Simulation summary

crystal & case & theory & calculated direct gap Eg,dir [eV] \\
\hline
CdF₂ (cadmium fluoride) & ultrathin sheet, two monolayers stacked with a 180° twist, fluorine above fluorine & DFT-LDA & 3.376 \\